Calculated properties

r²SCAN on HSE06 geometries gives a defect pair of Si on the N site and the O interstitial in beta-N4Si3 (charge 0, spin 1/2, on the N site with 3 Si at a mean 1.74 Å, about C1 symmetry, nucleus: Si with 4 N at 1.71 to 1.74 Å, 3.44 Å from the atom with the most spin) (remark: this charge is never the stable one; the isotropic part lacks core polarization) an isotropic ²⁹Si hyperfine coupling a of -5.66 MHz and an axial ²⁹Si hyperfine coupling b (A∥ = a + 2b) of -0.40 MHz. r²SCAN+rVV10 predicts that (Mg, Ti)-codoped w-AlN with Mg on 16.7% and Ti on 16.7% of cation sites ((0001) layer biaxially strained by +2%, one Al32Mg8Ti8N48 quasirandom cell, no configurational averaging) (remark: not checked against measurements) has a longitudinal sound speed along c at open circuit of 8.81 km/s. transition-state theory on r²SCAN+rVV10 (no better than guessing on published processes) gives the initial uptake of tetrakis(dimethylamido)hafnium after the inhibitor (dimethylamino)trimethylsilane (100 Pa; a layer with a one-molecule gap in each cell wherever it stays) on bare W(110) vs. monoclinic ZrO2(-111) hydroxylated to 4.5 nm⁻² bridging OH (precursor gas at 10 Pa) (remark: this method missed its lab check on sticking probabilities; first steps on ideal surfaces, not a film's selectivity; this approach missed its lab check on selectivity; uptake on W(110) may be too high) a log10 of the uptake rate on W(110) over that on ZrO2 (150 °C) of 5.7. HSE06 on r²SCAN+rVV10 geometries predicts that zincblende GaN with 18.8% Hf and 6.25% charge-compensating vacancies on the cation sublattice (zero stress, one Ga36Hf9N48 special quasirandom structure (SQS)) (remark: this method missed its lab check) has a calculated band gap (counting any defect levels) of 2.23 eV. r²SCAN+rVV10 predicts that the etch step (*Si)3SiH + Br2(g) → (*Si)2SiHBr + *SiBr (Br2 breaking the Si-Si back bond) on Si(111) terminated with one H per outermost Si atom (1.15 nm² surface cell) has a zero-point correction to the activation barrier (from the adsorbed state) of 0.01 eV, a zero-point correction to the transition-state energy (relative to the separated reactants) of 0.01 eV and a zero-point correction to the adsorption energy before reaction of 0 eV. PBEsol on r²SCAN+rVV10 geometries predicts that a free-standing (100) film of 8 cation layers cut from tetragonal (P42/nmc) Hf0.5Zr0.5O2 (indexed on a 3.6 × 3.6 × 5.2 Å cell, Hf and Zr in alternate planes, with 3 H2O taken up on each face per 37 Å² cell) (remark: the same calculation in r2SCAN+rVV10 missed its lab check; it may have no barrier to the lower form; rough, as the bare film leaves this phase; only metastable) has an energy change from the bare film (per H2O taken up, negative if favorable) of -1.167 eV. transition-state theory on HSE06-D3(BJ)//r²SCAN+rVV10 predicts that the reaction NH3(g) → NH2* + H* (dissociative adsorption; NH2 goes to the Si atom and H to the C atom) at an atom of a step's edge and a top atom bonded to it (bare C and bare Si) on H-precovered 4H-SiC(0001) surface with bilayer steps, bare only where the reaction needs open sites (2.62 nm² surface cell) (remark: r2SCAN+rVV10 missed its lab check on barriers) has a log10 of the rate constant of crossing the barrier in s⁻¹ (from the adsorbed state, 1100 °C) of 10.6, a log10 of the rate constant of crossing the barrier in s⁻¹ (from the adsorbed state, 1350 °C) of 10.9 and a log10 of the rate constant of crossing the barrier in s⁻¹ (from the adsorbed state, 1600 °C) of 11.2. RPBE on rescaled rev-vdW-DF2 geometries predicts that a single Mg_Al defect in the first atomic layer of CoAl(110) (Al/Co termination) (remark: the same calculation in rev-vdW-DF2 missed its lab check on pure metals) has a substitution energy (Mg taken from solid Mg, Al returned to solid Al) of 0.93 eV and a segregation energy (from the like site 4.1 Å deep, negative if this site is favored) of -0.55 eV. RPBE-D3//r²SCAN+rVV10 predicts that C2H5 adsorbed on α-cristobalite SiO2(101) with 4.9 single silanols per nm² (coverage 0.61 per nm², intact) (remark: the same calculation in r2SCAN+rVV10 missed its lab check) has an adsorption energy (negative if bound) of -0.36 eV. HSE06 on r²SCAN geometries predicts that an H atom (neighbours Zn at 1.66 Å (which has 3 O), Zn at 1.68 Å (3 O); nearest O at 2.67 and 2.83 Å) at an O vacancy holding one H (charge +1; as H on metal; the missing O was bonded to 1 In and 2 Zn; nearest metals Zn at 1.5 Å, Zn at 1.6 Å, In at 2.5 Å, Ga at 2.9 Å and Zn at 3.4 Å) in low-density a-InGaZnO4 (ρ = 5.53 g/cm³) (remark: such values missed their lab check, which had only other elements; a learned potential made the glass) has a quadrupole coupling C_Q of ²H of 0.060 MHz and a field-gradient asymmetry η of 0.58. scalar-relativistic CCSD(T) gives a neutral Sb atom interacting with a neutral Cs atom in vacuum (lowest-energy electronic solution found, vs. two non-interacting atoms) (remark: not checked against measurements) an interaction energy (1.6 Å apart) of 37.15 eV, an interaction energy (1.8 Å apart) of 18.27 eV, an interaction energy (2 Å apart) of 8.830 eV, an interaction energy (2.2 Å apart) of 4.180 eV, an interaction energy (2.4 Å apart) of 1.922 eV and an interaction energy (2.6 Å apart) of 0.845 eV. HSE predicts that interstitial W in Ta3N5 (Cmcm) (remark: a lower state may be missing; spin-orbit coupling matters here, and is left out; less sure for a partly filled d or f shell; an unsure finite-size correction; a charge may not be stable; this method missed its lab check) has a transition level above valence band (+6/+5) of 1.17 eV and a transition level below conduction band (+6/+5) of 1.10 eV. ωB97M-V/C-PCM//B3LYP-D4 predicts that the ring opening of Si(OH)2O(SiH2O), a cluster model of strained SiO2, by OH⁻ in aqueous solution at the Si–O bond of Si(OH)2-O (extra explicit waters: 3, etchant: 1 M, mechanism: associative) (remark: this method missed its lab check) has a Gibbs energy of the product complex relative to the separated reactants (25 °C) of -123.3 kJ/mol. rev-vdW-DF2 gives cyclo[C(CH2CH3)CH2CH2CH2CH2] adsorbed on Al-terminated RuAl(100) a shortest bond from adsorbate C to surface Al of 2.09 Å and a longest C-C bond length within the adsorbate of 1.56 Å. r²SCAN predicts that a substitutional In impurity in alpha-Ti (P6_3/mmc) (remark: the same calculation in PBEsol missed its lab check) has a relaxation volume of 3.7 Å³, a slope of the formation energy with tensile biaxial strain in the (001) plane of 1 meV/% and a slope of the formation energy with tensile strain under uniaxial stress along [100] of 0 meV/%. PBEsol on r²SCAN+rVV10 geometries predicts that a perovskite cell of 4 SrTiO3 units with 1 of its strontium atoms replaced by barium ((001) film at +3% biaxial strain, space group Pmm2, pseudocubic axes a ≤ b) (remark: not checked against measurements; for one orientation of the dopants; its symmetry isn't settled) has a mean Born effective charge of Ba along a of 2.79 e, a mean Born effective charge of Ba along b of 2.79 e, a mean Born effective charge of Ba along c of 2.68 e, a mean Born effective charge of Sr along a of 2.62 e, a mean Born effective charge of Sr along b of 2.62 e and a mean Born effective charge of Sr along c of 2.53 e. RPBE//rev-vdW-DF2 gives the cyclo-CH(CH2CH3)CH2CH2CH2CH2 adsorption structure on Rh(211) (remark: the same calculation in rev-vdW-DF2 missed its lab check) an adsorption energy (negative if bound) of 0.49 eV and a formation energy (against CH4(g) and H2(g)) of 6.16 eV. CCSD(T)//ωB97X-D3(BJ) gives the gas-phase dissociative ionization e⁻ + ZrCl(OMe) → ZrCl⁺ + OCH3 + 2 e⁻ (remark: not checked against measurements; a ground state's spin is unsure) a thermochemical threshold energy at 0 K of 11.93 eV. PBEsol on rescaled r²SCAN cells predicts that a-Ru50Zr50 (without spin polarization) (remark: not checked against measurements; a learned potential made the glass) has a density of 9.03 g/cm³. PBEsol on r²SCAN geometries predicts that the model's only W atom bonded to ten W and two Hf in the electrode in a stack of amorphous HfO2 between W(110) electrodes (remark: atoms' shifts narrowly missed their lab check; one small model of the interface; the stack has a lower, rebuilt form) has an initial-state W 4f binding-energy shift (relative to the mean line inside the electrode) of -0.29 eV. ωB97M-V/C-PCM//B3LYP-D4 gives SiF3–OSi(OH)2F + H2O (aqueous Si–O cleavage assisted by H3PO4, SiO2 cluster model) (extra explicit waters: 3, etchant: 1 M, mechanism: associative) (remark: this method missed its lab check; no saddle was found, so a constrained structure stands in for it) a Gibbs energy of the first transition state relative to the separated reactants (Si-O forms, 25 °C) of 51.6 kJ/mol. a collision-limit estimate on r²SCAN-D4//PBE0-D3(BJ) gives the gas-phase reaction Nb(nPr)Cl4 → NbCl4 + nPr (remark: not checked against measurements) a log10 of an upper bound on the high-pressure rate constant in s⁻¹ (200 °C) of 3.4, a log10 of an upper bound on the high-pressure rate constant in s⁻¹ (300 °C) of 6.3 and a log10 of an upper bound on the high-pressure rate constant in s⁻¹ (400 °C) of 8.4. r²SCAN on r²SCAN+rVV10 geometries predicts that one triplet O2 molecule in Al2SiO5 (amorphous) (at the bottleneck of a single glass model, ring made of 4 Al, 2 Si and 6 O, centered 1.77 Å from the nearest atom of the undeformed glass, closest gas–glass pair O–O at 2.41 Å) (remark: not checked against measurements; a learned potential made the glass; the search can miss sites where the gas takes an electron or reacts) has a barrier to permeation (highest point of the easiest path through the glass, relative to the free gas) of 1.93 eV and a barrier to diffusion (highest point of the easiest path through the glass, relative to the lowest site) of 1.65 eV. RPBE + defect scattering theory predicts that N substituting for Si in an off-center position in PtSi (Pnma) (remark: not checked against measurements; the crystal distorts easily, so it may depend on the cell; a host atom left its site as it relaxed; may depend on the cell's size) has a residual resistivity in the dilute limit (averaged over directions) of 54.6 μΩ cm per at.%. rev-vdW-DF2 predicts that the elementary step H2* + Cl* → HCl* + H* on RhAl(110) with mixed Al/Rh termination has a H-H distance in the transition state (breaking bond) of 1.25 Å, a H-Cl distance in the transition state (forming bond) of 1.46 Å, a magnitude of the transition state's imaginary frequency (rigid slab) of 450 cm-1, a net Bader charge on the adsorbate in the transition state of -0.34 e and a zero-point correction to the forward barrier of -0.09 eV. ωB97M-V//ωB97X-D3(BJ) gives the gas-phase dissociative ionization e⁻ + BMe2(NCO) → BMe(NCO)⁺ + CH3 + 2 e⁻ (remark: not checked against measurements) a thermochemical threshold energy at 0 K of 10.53 eV. r²SCAN+rVV10 gives wz-Al0.75Sc0.25N with Si and compensating vacancies on 6.25% and 2.08% of the cation lattice sites, respectively (zero stress, one Al32Sc12Si3N48 special quasirandom structure (SQS)) a volume per cation site of 22.31 Å³, a c/a ratio of 1.554 and a mean internal parameter u of 0.3927. r²SCAN+rVV10 predicts that tetragonal (P42/nmc) HfO2 doped with 25 at.% Zr (cation basis) (zero stress, one Hf24Zr8O64 special quasirandom structure (SQS)) has a mean Born effective charge of Zr of 5.38 e, a mean Born effective charge of Hf of 5.30 e and a mean Born effective charge of O of -2.66 e. optB88-vdW//rev-vdW-DF2 gives the elementary step CH2CHCH2* + O* → CH2CHCH* + OH* on Ni(111) (remark: not checked against measurements) a reaction energy (each species adsorbed separately) of 0.23 eV. r²SCAN gives a Ga atom (neighbours O at 1.82, 1.87 and 1.94 Å; nearest metal Zn at 2.88 Å; 1.89 Å from the defect) with the most spin in its sphere at an O vacancy (charge +1; the missing O was bonded to 1 In, 1 Ga and 1 Zn; nearest metals Ga at 1.9 Å, Zn at 2.3 Å, In at 2.6 Å, Zn at 3.0 Å and In at 3.5 Å) in non-crystalline In–Ga–Zn oxide with [In]:[Ga]:[Zn] = 4:2:3 (remark: a learned potential made the glass; it may ionize in a larger cell; this form is never the stable one in HSE06) a net s spin on the atom (in its PAW sphere) of 0.145 electrons, a net p spin on the atom (in its PAW sphere) of 0.128 electrons and a net d spin on the atom (in its PAW sphere) of 0.000 electrons. scalar-relativistic MP2 predicts that a neutral Mg atom interacting with a neutral Pd atom in vacuum (lowest-energy state found, zero impact parameter, as a function of c.m. collision energy) (remark: not checked against measurements) has a distance of closest approach (at 3000 eV) of 0.3407 Å. HSE06 on r²SCAN+rVV10 geometries gives antipolar orthorhombic (Pbca) HfO2 with Sc on 6.25% of the cation sites and compensating vacancies on 1.56% of the O sites (clamped to the polar phase's (001) plane at -3% biaxial strain, in its own lowest orientation, one quasi-random Hf30Sc2O63 cell) (remark: not checked against measurements) a calculated band gap (counting any defect levels) of 5.14 eV.